amorphous indium-gallium oxide (1:1 In:Ga), In atom (bonded to 5 O and 1 H; to 6 O without the defect; 2.06 Å from the defect) at an O vacancy holding two H (charge 0; as two H on metals; the missing O was bonded to 2 In and 1 Ga; nearest metals Ga at 1.7 Å, In at 2.2 Å, In at 2.2 Å, In at 3.6 Å and Ga at 3.7 Å); LAK on r²SCAN geometries (remark: such values missed their lab check, which had only other elements; a learned potential made the glass; the sign means little, as η is near 1); quadrupole coupling C_Q of ¹¹⁵In -291 MHz
non-crystalline In$_{2}$O$_{3}$, In atom (bonded to 6 O; 2.37 Å from the defect) at an O vacancy (charge +2; the missing O was bonded to 4 In; nearest metals In at 2.4 Å, In at 2.4 Å, In at 2.4 Å, In at 2.5 Å and In at 3.1 Å); r²SCAN (remark: such values missed their lab check, which had only other elements; a learned potential made the glass); quadrupole coupling C_Q of ¹¹⁵In -104 MHz; field-gradient asymmetry η 0.77
α-quartz SiO2 (space group P3221), interstitial Pt; r²SCAN with HSE06 band edges (remark: a lower state may be missing; spin-orbit coupling matters here, and is left out; less sure for a partly filled d or f shell; an unsure finite-size correction; the host's gap may be too narrow); transition level above valence band (+2/+1) 1.87 eV
luzonite-type AlAs$_{4}$Ga$_{3}$, substitutional La on the Ga site, chemically ordered alloy, growth conditions giving the lowest formation energy, Δμ(La) = -2.77 eV, Δμ(Ga) = -0.02 eV with respect to elemental La and Ga; r²SCAN with HSE06 band edges (remark: not converged with the cell's size; the defect may not keep this charge in a larger cell; not checked against measurements); formation energy with Fermi level at valence band top (charge +2) 3.51 eV; formation energy with Fermi level at valence band top (charge -1) 5.12 eV
regular N atom (as a self-trapping site) near the interface of SiO2 on Si3N4, d = 3.1 Å from interface 1 into a-Si$_{3}$N$_{4}$, local coordination 3 × Si; r²SCAN (remark: one site in one model; shallow levels aren't counted); stable charge with the Fermi level at the VBM of amorphous Si3N4 0.00 e; stable charge with the Fermi level at the CBM of amorphous Si3N4 -2 e
Si dangling-bond trap with three C back-bonds near the nitridated SiO$_{2}$/4H-SiC interface on the polar faces, 0.7 Å into the 4H-SiC from interface 1, the Si face, (0001), of 4H-SiC against nitrided SiO2, total charge 0, reaction: Si-F + H2O → Si-OH + HF; r²SCAN+rVV10 (remark: one path at one site in one model; an end point may not be fully relaxed; the path dips below its start; not checked against measurements); forward barrier 1.24 eV; reaction energy (final less initial state) -0.24 eV
reaction TiCpCl3* → TiCpCl2* + Cl* on Si-terminated C54-TiSi2(111) precovered with 13.9 H per nm², slab cell with a surface area of 1.36 nm²; rev-vdW-DF2 (remark: this method missed its lab check on clean surfaces' barriers; the surface itself rearranges; may include a further rebuilding of the surface); activation barrier from the adsorbed reactant 0.84 eV; energy of the transition state relative to the gas-phase reactant 0.26 eV
amorphous indium-gallium oxide (1:2 In:Ga), In atom (with a share of the trapped electrons; neighbours O at 2.14, 2.23, 2.25 and 2.30 Å; nearest metal Ga at 2.77 Å; 2.23 Å from the defect) at an O vacancy holding one H (charge -1; as H on metal; the missing O was bonded to 3 Ga; nearest metals Ga at 1.6 Å, In at 2.2 Å, Ga at 2.3 Å, Ga at 2.9 Å and Ga at 3.4 Å); r²SCAN (remark: such values missed their lab check, which had only other elements; a learned potential made the glass; metals trap two of the electrons, and in HSE06 such forms are almost never as stable as charge +1); quadrupole coupling C_Q of ¹¹⁵In -211 MHz; field-gradient asymmetry η 0.62
CCHNH(a) → CCHN(a) + H(a) on CoSi$_{2}$(110)-Co/Si; r²SCAN+rVV10//rev-vdW-DF2 (remark: the same calculation in rev-vdW-DF2 missed its lab check); activation barrier from the adsorbed reactant 1.29 eV
Si$_{3}$N$_{4}$ (amorphous, surface NH$_{2}$: 4.3 nm⁻², surface NH: 4.3 nm⁻²), band of the symmetric N-H stretch of hydrogen-bonded NH2 bonded to Si (one mode per cell) at the reacting site after the step N-H* + Hf(NMe2)4 → N-Hf(NMe2)3* + HNMe2, 1.2 nm² per periodic cell; rev-vdW-DF2 (remark: such values missed their lab check in r2SCAN+rVV10; one small patch, and a learned potential made the glass; the product may have lower forms); harmonic wavenumber 3410 cm-1
amorphous gallium-zinc oxide (1:1 Ga:Zn), Zn atom (bonded to 5 O; 3.90 Å from the defect) at interstitial H (charge -1; as H on metal; nearest metals Zn at 1.7 Å, Zn at 1.8 Å, Ga at 3.0 Å, Ga at 3.1 Å and Ga at 3.1 Å); HSE06 on r²SCAN geometries (remark: such values missed their lab check; a learned potential made the glass; usually not the lowest form at this charge; the sign means little, as η is near 1); quadrupole coupling C_Q of ⁶⁷Zn -19.8 MHz
Al$_{3}$Ni$_{2}$ (space group #164), substitutional Ta on the Al site, most stable of the symmetry-inequivalent sites, chemical-potential limits from the pure elements or the onset of spontaneous vacancies, other compounds neglected; r²SCAN (remark: not checked against measurements); solution energy (Ni-rich, Ta from bulk Ta) 0.52 eV; solution energy (Al-rich, Ta from bulk Ta) 1.58 eV
reaction Ti(CH3)2Cp2(g) + 10 SiH2Cl2(g) → TiSi(s) + CpH(g) + 2 SiHCl3(g) + 7 SiCl2(g) + 7 CH4(g); ωB97M-V with measured sublimation enthalpies and rev-vdW-DF2's formation energy of the solid (remark: this method missed its lab check); reaction enthalpy at 298 K 3.04 eV
Si0.5Ge0.5(100)-(2×1), with one Cl on each dimer atom, etch step (*Ge)(*Si)GeCl2 + Cl(g) → (*Ge)GeCl3 + *Si• (Cl• breaking the Ge-Si back bond, from the Ge side; once the site has reacted with 1 Cl2), at a site where one Ge atom starts bonded to Cl at 2.18, Cl at 2.27, Si at 2.44, Ge at 2.53 Å, 1.22 nm² cell; transition-state theory on HSE06-D3(BJ)//r²SCAN+rVV10 with a CCSD(T) cluster correction (remark: this method missed its lab check on barriers; includes the strain of a crowded layer; one random arrangement of the alloy; semilocal DFT tends to lower or remove radicals' barriers; the path was followed in a higher electronic state; the saddle may be that of another motion; without the halogen atom's spin-orbit coupling); log10 of the rate of crossing the barrier in s⁻¹ (from the gas at 1 Torr, per free site, 25 °C) 4.1; log10 of the rate of crossing the barrier in s⁻¹ (from the gas at 1 Torr, per free site, 250 °C) 4.2; log10 of the rate of crossing the barrier in s⁻¹ (from the gas at 1 Torr, per free site, 600 °C) 4.2
reaction MoCp(CO)2(NO)* → Mo(CO)2(NO)* + (Cp)* on Mo(321) precovered with 10.8 NH per nm², slab cell with a surface area of 1.67 nm²; r²SCAN+rVV10//rev-vdW-DF2 (remark: the same calculation in rev-vdW-DF2 missed its lab check on clean surfaces' barriers; the barrier may be far too high, as the path may not begin at the reactant's lowest pose; only an estimate, as no saddle converged; it binds differently on the clean surface; the clean surface's value is doubtful); energy of the transition state less that on the clean surface, both relative to the gas 5.40 eV
Pt (space group Fm-3m), Ga on Pt's site at the 1/2⟨110⟩ 60° dislocation, Burgers vector 1/2⟨110⟩, line along ⟨110⟩, glide plane (111), one defect per 8.3 Å of line; r²SCAN on PBEsol geometries (remark: this method missed its lab check in other metals); binding energy to the dislocation (positive if they attract) 0.15 eV
hydroxylated monoclinic HfO2(-111), with 2.3 terminal OH and 2.3 bridging OH per nm², band of the bend of CH bonded to two C and Hf (the 5th highest in wavenumber of 6 such; 4 modes per cell) at the reacting site after the step O-H* + HfCp2Cl2 → O-Hf(C5H5)2Cl* + HCl, 1.3 nm² cell; r²SCAN+rVV10 (remark: such values missed their lab check in r2SCAN+rVV10; the product may have lower forms); harmonic wavenumber (intensity-weighted mean) 941 cm-1; harmonic wavenumber with D in place of H 750 cm-1
4H-CSi (space group #186), substitutional Mg on the Si site paired with a H interstitial, at the k site of the Si sublattice, magnetization 2 μB (charge state +1) and 1 μB (charge state 0), metastable geometry in charge state +1; DD-r²SCAN (remark: such values missed their lab check); relaxation energy (charge +1, from the geometry of charge 0) 0.28 eV; Huang Rhys factor (charge +1, from the geometry of charge 0) 5.0; effective phonon energy (charge +1, along the +1/0 configuration coordinate) 44 meV; relaxation energy (charge 0, from the geometry of charge +1) 0.32 eV; Huang Rhys factor (charge 0, from the geometry of charge +1) 5.4; effective phonon energy (charge 0, along the +1/0 configuration coordinate) 50 meV
thermal ALD of RhSi on Si-terminated MnP-type RhSi(011) (axes b < a < c) from [RhCl(PF3)2]2, then Si3H8, doses: 10 Pa for 2 s then 100 Pa for 10 s, with 5 s purges; a mean-field microkinetic model on optB88-vdW//rev-vdW-DF2 (worse than guessing on published processes) (remark: this model missed its lab check; growth from the precursor alone may be false; some by-products' volatility is assumed; saturation is unsure, as dense layers rebuild the surface; self-limited growth, with solid SiP favoured; not yet steady); net Rh growth per cycle (300 °C) 2.2 atoms/nm²; net Si growth per cycle (300 °C) 2.9 atoms/nm²
bare Cu2O(111), ordered monolayer of the carboxylic acid C7HF5O2 (R-COOH → RCOO* + H*, R = pentafluorophenyl, H* on a surface anion), 2.15 molecules per nm², 2 per cell; rev-vdW-DF2 (remark: not checked against measurements; a non-stoichiometric surface may be more stable; protons moved, so the layer isn't quite the equation's product; includes a rearrangement of the surface); reaction energy per molecule (from the uncoated surface and the gas, negative if favourable) -1.88 eV; reaction energy per area (from the uncoated surface and the gas, negative if favourable) -4.0 eV/nm²
gas-phase abstraction Ti(N(CH3)2)3Cp + CH3 → Ti(CH3NCH2)(N(CH3)2)2Cp + CH4; transition-state theory with Eckart tunneling on ωB97M-V//ωB97X-D3(BJ) (remark: not checked against measurements); log10 of the reaction probability per collision (100 °C, high-pressure limit) -8.5; log10 of the reaction probability per collision (200 °C, high-pressure limit) -7.7; log10 of the reaction probability per collision (300 °C, high-pressure limit) -7.2; log10 of the reaction probability per collision (400 °C, high-pressure limit) -6.8
sapphire (Al$_{2}$O$_{3}$), substitutional Hf on the Al site paired with substitutional Si on the Al site, charge +1, spin 1/2, about C3 symmetry, nucleus: O with 2 Al at 1.80 to 1.81 Å and 1 Hf at 2.04 Å, 2.39 Å from the atom with the most spin, mean of 3 alike; r²SCAN on HSE06 geometries (remark: this charge is never the stable one; in a test radical the isotropic part was over 25% off the all-electron value); isotropic ¹⁷O hyperfine coupling a -70.8 MHz; axial ¹⁷O hyperfine coupling b (A∥ = a + 2b) -17.2 MHz
monoclinic O$_{2}$Zr, substitutional Nb on the Zr site paired with substitutional Sr on the Zr site, charge -2, spin 1/2, about C1 symmetry, nucleus: Nb with 7 O at 1.94 to 2.29 Å, part of the defect and with the most spin; HSE06 (remark: transition-metal guests' couplings missed their lab check; much of the isotropic part may be the PAW potential's error; the PAW potential put a test molecule's isotropic part far off; the orbital term is left out, and may be large); principal ⁹³Nb hyperfine value (smallest in size) -113 MHz; principal ⁹³Nb hyperfine value (middle in size) -202 MHz; principal ⁹³Nb hyperfine value (largest in size) -457 MHz; core-polarization part of the isotropic ⁹³Nb hyperfine coupling -47.5 MHz
H-decorated P_Ge near the (001) Ge–GeO$_{2}$ interface, in the germanium, 3.6 Å away from interface 1; HSE06 (remark: one site in one model; not checked against measurements); binding energy (positive if bound) relative to interstitial H 6.3 Å into the Ge (Fermi level at the VBM of Ge) 0.33 eV; binding energy (positive if bound) relative to interstitial H 6.3 Å into the Ge (Fermi level at mid-gap of Ge) 0.99 eV; binding energy (positive if bound) relative to interstitial H 6.3 Å into the Ge (Fermi level at the CBM of Ge) 0.73 eV
amorphous In-Ga oxide (In:Ga = 1:5), Ga atom (bonded to 4 O at 1.82 to 1.90 Å) (the highest in coupling of 3 such), defect-free, quenched sample 8; HSE06 on r²SCAN geometries (remark: such values missed their lab check; a learned potential made the glass); quadrupole coupling C_Q of ⁷¹Ga 22.2 MHz
amorphous In-Ga-Zn oxide (In:Ga:Zn = 5:1:3), In atom (neighbours O at 2.03, 2.09, 2.12 and 2.39 Å; H at 1.80 Å; nearest metal Zn at 3.25 Å; 1.8 Å from the defect) at an O vacancy holding two H (charge 0; as two H on metals; the missing O was bonded to 2 In, 1 Ga and 1 Zn; nearest metals Zn at 2.1 Å, Ga at 2.1 Å, In at 2.2 Å, In at 2.3 Å and In at 3.4 Å); HSE06 ΔSCF on r²SCAN geometries (remark: not checked against measurements; a learned potential made the glass); core-level In 3d binding-energy shift (relative to its element's mean in the defect-free film) -0.38 eV
cleavage of hydrogen from surface-bound CH$_{3}$, with CH$_{2}$ and H both staying adsorbed, on Mo$_{5}$Si$_{3}$(110) terminated by silicon; harmonic transition-state theory on RPBE//rev-vdW-DF2 (remark: the barrier may be too low, as DFT didn't follow the whole path); log10 of the forward rate constant in s⁻¹ (200 °C) 4.3; log10 of the forward rate constant in s⁻¹ (300 °C) 5.9; log10 of the forward rate constant in s⁻¹ (400 °C) 6.9; log10 of the backward rate constant in s⁻¹ (300 °C, per site at unit coverages) 4.6
amorphous In-Zn oxide (In:Zn = 1:2), Zn atom (bonded to 4 O; 3.95 Å from the defect) at an O vacancy with one H 2.9 Å away (charge -1; as H on metal; the missing O was bonded to 4 Zn; the metals nearest to the vacant site are Zn at 1.5 Å, Zn at 1.6 Å, Zn at 1.8 Å, Zn at 2.3 Å and Zn at 3.2 Å); r²SCAN (remark: not checked against measurements; a learned potential made the glass; it may ionize in a larger cell; metals trap two of the electrons, and in HSE06 such forms are almost never as stable as charge +1; without the cell's charged background, about 0.2 eV higher per unit of positive charge; with the core hole its sign may differ); initial-state Zn 1s binding-energy shift (relative to its element's mean in the defect-free film) 0.50 eV; initial-state Zn 1s binding-energy shift (relative to the same atom without the defect) 0.04 eV
AlNi (space group #221), random distribution of Pt on the Ni sublattice, concentration 50% on the nickel sublattice, 25.0 per 100 sites overall, frozen ions, orientationally averaged; LDA + Kubo-Greenwood on PBEsol geometries (remark: spin-orbit coupling, which is left out, would probably raise it); residual resistivity 11.8 μΩ cm; residual resistivity per defect concentration 0.47 μΩ cm per % of sites
otherwise H-terminated Ge(001)-(2×1), reaction GaCl3(g) → GaCl2* + Cl* (dissociative adsorption; GaCl2 goes to the Sn atom and Cl to the Ge atom) at the two atoms of one dimer (bare Ge and bare Sn), in-plane supercell area 2.56 nm²; HSE06-D3(BJ)//r²SCAN+rVV10 with a ωB97M-V cluster correction (remark: not checked against measurements); adsorption energy before reaction (negative if bound) -2.11 eV
clean nickel (111) surface, ordered monolayer of the amine C6H7N (R-NH2 → RNH2*, R = phenyl), 4.81 molecules/nm², 2 per cell; BEEF-vdW on rev-vdW-DF2 geometries (remark: not checked against measurements); reaction energy per molecule (from the uncoated surface and the gas, negative if favourable) -0.31 eV; work function of the uncoated surface 5.28 eV
SiO2 on Si0.5Ge0.5(001) strained to Si, O atom (bonded to 2 Si at 1.60 to 1.70 Å with an angle of 132°; 3.4 Å from the defect's centre; 1.7 Å into the Si0.5Ge0.5 from the interface) at interstitial H (charge -1; 3.3 Å into the Si0.5Ge0.5 from the interface) in a stack; PBEsol ΔSCF on HSE06 geometries (remark: atoms' shifts narrowly missed their lab check; one small model of the interface; the alloy is an ordered stand-in; includes this model's interface dipole); core-level O 1s binding-energy shift (relative to the mean line inside the amorphous SiO2 without the defect) -2.54 eV; initial-state part of the O 1s shift (relative to the mean line inside the amorphous SiO2 without the defect) -1.06 eV; final-state (screening) part of the O 1s shift (relative to the mean line inside the amorphous SiO2 without the defect) -1.48 eV